First-principles data

According to PBEsol (partly with r²SCAN force constants) + T-matrix and Boltzmann transport, Sn on Si's site in 3C-SiC in F-43m (neutral, 1e20 defects/cm³) (remark: the same calculation in r2SCAN missed its lab check; from a small supercell, whose images affect the defect strongly) has a mean phonon-defect scattering rate τ⁻¹ at a frequency of 2 THz of 1.3 ns⁻¹, a mean phonon-defect scattering rate τ⁻¹ at a frequency of 3 THz of 14 ns⁻¹, a mean phonon-defect scattering rate τ⁻¹ at a frequency of 4 THz of 240 ns⁻¹, a mean phonon-defect scattering rate τ⁻¹ at a frequency of 6 THz of 120 ns⁻¹, a mean phonon-defect scattering rate τ⁻¹ at a frequency of 8 THz of 72 ns⁻¹ and a mean phonon-defect scattering rate τ⁻¹ at a frequency of 12 THz of 63 ns⁻¹.